Calculated properties

- BaInPd2Sb [P4/nmm, tetragonal]: r2SCAN+rVV10 ε_1 at 633 nm -8.0, imaginary part of the relative permittivity at 633 nm 12